First-principles data

crystal  space group  theory  remark  energy of mixing from ZrPtPd2 and TiPtPd2 in the P4/mmm structure [meV/atom]
ZrTiPt2Pd4  P4/mmm  optB88-vdW  doubtful: it includes the strain energy of another functional's geometry  5.025